Simulation summary

| Compound | Space group | System | Functional | Result |
|---|---|---|---|---|
| ScSb | P63/mmc | started as wurtzite | DFT-HSE06 | density of states within about 0.2 eV of the Fermi level 0.070 states/eV per atom; shear modulus (Hill average) 12.69 GPa; Young's modulus (Hill average) 35.28 GPa; energy relative to the rocksalt structure 227.0 meV/atom; Poisson's ratio (Hill average) 0.390 |
| monoclinic intermetallic NbAu₆Ag | C2/m, No. 12 | [001] axis strained uniaxially by -3.6% | revTPSS | density of states within about 0.2 eV of the Fermi level 0.459 states/eV per atom |
| tetragonal TaMoN (tantalum molybdenum nitride) | P4/nmm, No. 129 | external pressure of 6 GPa | SCAN | density of states within about 0.2 eV of the Fermi level 0.255 states/eV per atom |
| rhombohedral CaGe₂P₂ | R-3m, No. 166 | in the unit cell of SrGe₂P₂ | rev-vdW-DF2 | density of states within about 0.2 eV of the Fermi level 0.071 states/eV per atom |
| trigonal Li₃ScAs₂ (lithium scandium arsenide) | P-3m1, No. 164 | - | vdW-DF-cx | density of states within about 0.2 eV of the Fermi level 0.058 states/eV per atom |
| tetragonal intermetallic Mg₂HfAl | P4/mmm, No. 123 | in the unit cell of Mg₂HfIn | LDA (VWN) | density of states within about 0.2 eV of the Fermi level 0.469 states/eV per atom; mean Fermi velocity 4.982 10⁵ m/s |
| hexagonal Pd₂Si₃ (palladium silicide) | P6₃/mmc, No. 194 | in the unit cell of Pd₂Ge₃ | DFT-PBEsol | density of states within about 0.2 eV of the Fermi level 0.329 states/eV per atom |
| tetragonal intermetallic Ca₂NiAu₃Ga₄ | P-4m2, No. 115 | (100) biaxial strain, ε = +1.2% | DFT-HSE06 | density of states within about 0.2 eV of the Fermi level 0.364 states/eV per atom; mean in-plane stress, positive in tension 1.238 GPa |
| MnCu5Sb | P4/mmm | - | DFT-PBEsol | density of states within about 0.2 eV of the Fermi level 0.455 states/eV per atom; spin polarisation near the Fermi level -23.42 %; largest spin moment on one atom 3.563 μB; magnetocrystalline anisotropy (positive for an easy axis) 0.017 meV/atom; magnetocrystalline anisotropy per volume (positive for an easy axis) 0.193 MJ/m³; orbital moment of the most magnetic element 0.006 μB |
| hexagonal In₂SnP (indium tin phosphide) | P6₃/mmc, No. 194 | - | WC | density of states within about 0.2 eV of the Fermi level 0.399 states/eV per atom |
| TaW2C | Cmmm | - | sX-LDA | density of states within about 0.2 eV of the Fermi level 0.543 states/eV per atom; mean Fermi velocity 4.182 10⁵ m/s |
| W2Ru3Ni | Cm | - | DFT-PBEsol | density of states within about 0.2 eV of the Fermi level 1.057 states/eV per atom |
| HfZrSeTe5 | Pm | - | optPBE-vdW | density of states within about 0.2 eV of the Fermi level 0.302 states/eV per atom |
| orthorhombic intermetallic V₅Ir | Cmmm, No. 65 | - | DFT (LDA) | density of states within about 0.2 eV of the Fermi level 0.799 states/eV per atom |
| LuCuNiGe2 | I-4m2 | - | WC | density of states within about 0.2 eV of the Fermi level 0.373 states/eV per atom |
| cubic intermetallic CrTl | Fd-3m, No. 227 | - | WC | density of states within about 0.2 eV of the Fermi level 0.571 states/eV per atom; mean Fermi velocity 6.339 10⁵ m/s; largest spin moment on one atom 3.405 μB |